Formula & Space group & Case & Theory & Remark & Result \\
\hline
Nd2FeCoO6 & P4/mmm & - & PET-OMat-S (machine-learned potential) & - & volume 11 Å³/atom \\
tetragonal YTi$_2$B$_2$ & I4/mmm & lattice fixed to that of LaTi$_2$B$_2$ & LDA & - & density of states within about 0.2 eV of the Fermi level 0.919 states/eV per atom \\
monoclinic CsRbAgAs & P2$_1$/m & - & revM11 & - & theoretical smallest direct gap 5.623 eV \\
tetragonal Ag$_{12}$CuIn$_3$ & P4/mmm & - & AM05 & doubtful: it includes the strain energy of another functional's geometry & energy of formation 0.0 eV/atom \\
trigonal NiAgPd$_2$In$_2$ & P3m1 & lattice fixed to that of NiAgCu$_2$In$_2$ & HSE06 & - & theoretical band gap 0.0 eV \\
trigonal sodium titanium disulfide (NaTiS$_2$) & P$\bar{3}$m1 & - & r²SCAN-L & - & density of states within about 0.2 eV of the Fermi level 0.676 states/eV per atom; mean Fermi velocity 2.814 10⁵ m/s \\
monoclinic ZrPtS$_4$ & P2/m & -1% uniaxial deformation along [001] & r²SCAN+D3(BJ) & - & theoretical band gap 0.9 eV \\
trigonal Hg$_2$ZnS$_3$ & P$\bar{3}$m1 & - & rSCAN & doubtful: it includes the strain energy of another functional's geometry & energy of formation -0.3 eV/atom \\
tetragonal Li$_3$BiTe$_4$ & I4/mmm & - & optB88-vdW & - & density of states within about 0.2 eV of the Fermi level 0.930 states/eV per atom \\
hexagonal Y$_6$FeBi$_2$ & P$\bar{6}$2m & - & MACE-MPA-0 (machine-learned potential) & - & volume 28 Å³/atom \\
monoclinic Ni$_5$Co$_2$Ag$_4$ & Cm & - & EAM (force field) & without LO-TO splitting & top optical phonon 236 cm-1 \\
rhombohedral ordered Sn$_{0.5}$Ge$_{0.5}$Se & R$\bar{3}$m & - & WC & - & theoretical band gap 0.0 eV \\
trigonal ordered Cd$_{0.5}$Hg$_{0.5}$S$_{0.25}$Te$_{0.75}$ & P3m1 & under biaxial strain of -0.5% in the (0001) plane & r2SCAN & - & volume 33 Å³/atom \\
Mn3Fe3PtNi & P4mm & - & PET-OMat-S (machine-learned potential) & - & lowest optical phonon at the zone centre (negative if imaginary) 111.8 cm⁻¹ \\
O1-NiO2 & P-3m1 & +1.6% uniaxial strain along [1-100] & r²SCAN+rVV10 & doubtful & hole mass (harmonic mean over directions) 3.367 m_e \\
hexagonal ordered GaTe$_{0.25}$Se$_{0.75}$ & P6$_3$mc & - & PET-OMAD-S+D3(BJ) (machine-learned potential) & - & volume 24 Å³/atom \\